First-principles data

According to a learned potential, on slabs that it relaxed and DFT didn't, tetragonal LiFe4B4 in P4_2/n has a weighted surface energy ⟨γ⟩ from the Wulff construction (slabs optimised with an ML potential, not with DFT) of 2.44 J/m2, a surface area share of the dominant form in the equilibrium morphology (slabs relaxed by ML potential, not DFT) of 18 %, a Wulff shape flatness (MLIP-relaxed slabs, no DFT relaxation) of 1, an elongation of the Wulff construction from slabs optimized with a machine learning interatomic potential but not with DFT of 1.42 and a Wulff shape sphericity (MLIP-relaxed slabs, no DFT relaxation) of 0.95. At the a learned potential, on slabs that it relaxed and DFT didn't level, monoclinic ScTi3Sn7SbO16 in C2/m shows a weighted surface energy ⟨γ⟩ from the Wulff construction (slabs optimised with an ML potential, not with DFT) of 0.56 J/m2, a surface area share of the dominant form in the equilibrium morphology (slabs relaxed by ML potential, not DFT) of 27 %, a Wulff shape flatness (MLIP-relaxed slabs, no DFT relaxation) of 1.18, an elongation of the Wulff construction from slabs optimized with a machine learning interatomic potential but not with DFT of 1.89 and a Wulff shape sphericity (MLIP-relaxed slabs, no DFT relaxation) of 0.87. At the a learned potential, on slabs that it relaxed and DFT didn't level, orthorhombic LaDyO3 in Pnma shows a weighted surface energy ⟨γ⟩ from the Wulff construction (slabs optimised with an ML potential, not with DFT) of 1.26 J/m2, a surface area share of the dominant form in the equilibrium morphology (slabs relaxed by ML potential, not DFT) of 53 %, a Wulff shape flatness (MLIP-relaxed slabs, no DFT relaxation) of 1.03, an elongation of the Wulff construction from slabs optimized with a machine learning interatomic potential but not with DFT of 1.01 and a Wulff shape sphericity (MLIP-relaxed slabs, no DFT relaxation) of 0.94. According to a learned potential, on slabs that it relaxed and DFT didn't, Zr3SnC in Pm-3m has a weighted surface energy ⟨γ⟩ from the Wulff construction (slabs optimised with an ML potential, not with DFT) of 1.83 J/m2, a surface area share of the dominant form in the equilibrium morphology (slabs relaxed by ML potential, not DFT) of 50 %, a Wulff shape flatness (MLIP-relaxed slabs, no DFT relaxation) of 1, an elongation of the Wulff construction from slabs optimized with a machine learning interatomic potential but not with DFT of 1 and a Wulff shape sphericity (MLIP-relaxed slabs, no DFT relaxation) of 0.95. According to a learned potential, on slabs that it relaxed and DFT didn't, rhombohedral Sr3Pt2Sb2IF in R3m has a weighted surface energy ⟨γ⟩ from the Wulff construction (slabs optimised with an ML potential, not with DFT) of 0.42 J/m2, a surface area share of the dominant form in the equilibrium morphology (slabs relaxed by ML potential, not DFT) of 53 %, a Wulff shape flatness (MLIP-relaxed slabs, no DFT relaxation) of 2.53, an elongation of the Wulff construction from slabs optimized with a machine learning interatomic potential but not with DFT of 1 and a Wulff shape sphericity (MLIP-relaxed slabs, no DFT relaxation) of 0.79. According to a learned potential, on slabs that it relaxed and DFT didn't, tetragonal KFe10Ge4As in P4/m has a weighted surface energy ⟨γ⟩ from the Wulff construction (slabs optimised with an ML potential, not with DFT) of 1.39 J/m2, a surface area share of the dominant form in the equilibrium morphology (slabs relaxed by ML potential, not DFT) of 28 %, a Wulff shape flatness (MLIP-relaxed slabs, no DFT relaxation) of 1, an elongation of the Wulff construction from slabs optimized with a machine learning interatomic potential but not with DFT of 1.19 and a Wulff shape sphericity (MLIP-relaxed slabs, no DFT relaxation) of 0.95. At the a learned potential, on slabs that it relaxed and DFT didn't level, hexagonal LiSi3As3 in P6_3/m shows a weighted surface energy ⟨γ⟩ from the Wulff construction (slabs optimised with an ML potential, not with DFT) of 0.47 J/m2, a surface area share of the dominant form in the equilibrium morphology (slabs relaxed by ML potential, not DFT) of 80 %, a Wulff shape flatness (MLIP-relaxed slabs, no DFT relaxation) of 1, an elongation of the Wulff construction from slabs optimized with a machine learning interatomic potential but not with DFT of 2.92 and a Wulff shape sphericity (MLIP-relaxed slabs, no DFT relaxation) of 0.80. At the a learned potential, on slabs that it relaxed and DFT didn't level, trigonal NaLi2In4Rh5F30 in P-3 shows a weighted surface energy ⟨γ⟩ from the Wulff construction (slabs optimised with an ML potential, not with DFT) of 0.75 J/m2, a surface area share of the dominant form in the equilibrium morphology (slabs relaxed by ML potential, not DFT) of 46 %, a Wulff shape flatness (MLIP-relaxed slabs, no DFT relaxation) of 1.82, an elongation of the Wulff construction from slabs optimized with a machine learning interatomic potential but not with DFT of 1 and a Wulff shape sphericity (MLIP-relaxed slabs, no DFT relaxation) of 0.83.